| compound | space group | case | method | remark | γ_surf [J m⁻²] | lab value |
|---|---|---|---|---|---|---|
| Cs2Hf2O5 | C2/m | (001) facet | DFT-r2SCAN | - | 0.32 | - |
| Mn8Co | I4/mmm | (110) facet | DFT-r2SCAN | - | 1.76 | - |
| CuGeSiP3 | Cm | (11-1) facet | DFT-r2SCAN | - | 0.84 | - |
| BaP4Te2 | Pnma | (101) facet | r²SCAN+rVV10 | may be polar | 0.50 | - |
| Nb (niobium) | - | (211) facet | DFT-r2SCAN | - | 2.53 | Nb (Im-3m): mean surface energy 2.1 J/m² (high temperature, near melting point) |
| Sc3GaC | Pm-3m | (110) facet | DFT-r2SCAN | - | 1.73 | - |
| TmAgTe2 | P-3m1 | (10-13) surface | r²SCAN+rVV10 | - | 0.56 | - |
| tetragonal dimanganese boride | - | (211) facet | DFT-r2SCAN | - | 2.56 | - |
| Au2SnSeS2 | Cmc2_1 | (100) facet | r²SCAN+rVV10 | - | 0.18 | - |
| NiZnAl4 | I4/mcm | (110) facet, without spin polarization | DFT-r2SCAN | - | 1.18 | - |
| As2S5 | P21/c | (101) surface | r²SCAN+rVV10 | - | 0.16 | - |
| FeNi4 | I4/m | (001) facet | DFT-r2SCAN | - | 2.51 | - |